Simulation summary

HSE06 predicts that La₂PdCu [Amm2, no. 38] (remark: without LO-TO splitting) has a maximum zone-center phonon frequency (no LO-TO splitting) of 128 cm⁻¹.
PET-OMat-S (machine-learned potential) gives tetragonal SrRuO₃ [I4/mcm, no. 140] (biaxially strained by +0.5% in the (110) plane) (remark: without LO-TO splitting) a maximum zone-center phonon frequency (no LO-TO splitting) of 617 cm⁻¹.
r2SCAN predicts that LiRh [P6̄m2, no. 187] (remark: without LO-TO splitting) has a maximum zone-center phonon frequency (no LO-TO splitting) of 423 cm⁻¹.
HSE06 gives VSi₂C₃ [P3m1, no. 156] (remark: without LO-TO splitting) a maximum zone-center phonon frequency (no LO-TO splitting) of 827 cm⁻¹.
r2SCAN predicts that PtAlGe [F4̄3m, no. 216] (same cell size and shape as PtAlSn) (remark: without LO-TO splitting) has a maximum zone-center phonon frequency (no LO-TO splitting) of 191 cm⁻¹.
HSE06 gives La₂PtCu [Amm2, no. 38] (remark: without LO-TO splitting) a maximum zone-center phonon frequency (no LO-TO splitting) of 133 cm⁻¹.
PET-OMat-S (machine-learned potential) predicts that MoNi₆Al [P4/mmm, no. 123] (remark: without LO-TO splitting) has a maximum zone-center phonon frequency (no LO-TO splitting) of 311 cm⁻¹.
PET-OMAD-S (machine-learned potential) predicts that CsScSe₂ [R3̄m, no. 166] (remark: without LO-TO splitting) has a maximum zone-center phonon frequency (no LO-TO splitting) of 269 cm⁻¹.
LDA gives MgZrGa₂ [P4/mmm, no. 123] (remark: without LO-TO splitting) a maximum zone-center phonon frequency (no LO-TO splitting) of 309 cm⁻¹.
PBEsol predicts that LiTlInNbTe₄ [I222, no. 23] (remark: without LO-TO splitting) has a maximum zone-center phonon frequency (no LO-TO splitting) of 294 cm⁻¹.
LDA gives HgPbS₂ [P4̄m2, no. 115] (P = 0.5 GPa) (remark: without LO-TO splitting) a maximum zone-center phonon frequency (no LO-TO splitting) of 261 cm⁻¹.
r²SCAN+D3(BJ) gives HfZr₄S₃Se₇ [P3m1, no. 156] (remark: without LO-TO splitting) a maximum zone-center phonon frequency (no LO-TO splitting) of 325 cm⁻¹.
HSE06 predicts that Sn₂SiC [P3m1, no. 156] (uniaxially strained by +2% along [0001]) (remark: without LO-TO splitting) has a maximum zone-center phonon frequency (no LO-TO splitting) of 540 cm⁻¹.
PET-OMAD-S (machine-learned potential) gives Mg₂Zn₃S₄Te [R3m, no. 160] (remark: without LO-TO splitting) a maximum zone-center phonon frequency (no LO-TO splitting) of 384 cm⁻¹.
HSE06 predicts that TaNi [P4/nmm, no. 129] (biaxially strained by +1.5% in the (001) plane) (remark: without LO-TO splitting) has a maximum zone-center phonon frequency (no LO-TO splitting) of 227 cm⁻¹.
r2SCAN predicts that NaBaAgGeSe₄ [I4̄, no. 82] (same cell size and shape as NaBaAgSnSe₄) (remark: without LO-TO splitting) has a maximum zone-center phonon frequency (no LO-TO splitting) of 262 cm⁻¹.